DFT results

Task: estimate the PBE result for the V_Sn⁰ defect in zinc-blende tin carbide (in the tin-rich limit, using a cell of 32 atoms).
Answer: ΔE_f 5.97 eV

Task: estimate the optB88-vdW result for the V_Se⁰ defect in orthorhombic palladium diselenide (in the selenium-rich limit, using a cell of 24 atoms) (remark: doubtful: it includes the strain energy of another functional's geometry).
Answer: ΔE_f 1.29 eV

Task: estimate the PBE result for the Te_i⁰ defect in Hg2ZnSeTe2 [Imm2, No. 44] (30-atom supercell, elemental reference states) (remark: doubtful: it includes the strain energy of another functional's geometry).
Answer: ΔE_f 1.94 eV

Q: What does PBEsol give for a neutral O interstitial in wurtzite BeO [P63mc] (36-atom cell, Be-rich)?
A: The ΔE_f is 9.38 eV.

Task: estimate the r2SCAN result for a neutral W vacancy in WMoGeSi3 [Amm2] (36-atom cell, from the pure elements).
Answer: ΔE_f 3.20 eV

Task: estimate the optB86b-vdW result for the V_N⁰ defect (next to 2 Al and 2 Ga) in Ga2AlN3 [Imm2, No. 44] (30-atom supercell, elemental reference states) (remark: doubtful: it includes the strain energy of another functional's geometry).
Answer: ΔE_f 4.87 eV

Q: What does PBEsol give for the V_Ta⁰ defect (site 3 of 4) in Ta3CN2 [Pmm2, No. 25] (24-atom supercell, elemental reference states)?
A: The ΔE_f is 6.56 eV.

Q: What does LDA give for a neutral Si-on-Ge antisite (site 3 of 9) in Ge3Si [P3m1] (36-atom cell, Ge-rich)?
A: The ΔE_f is -0.10 eV.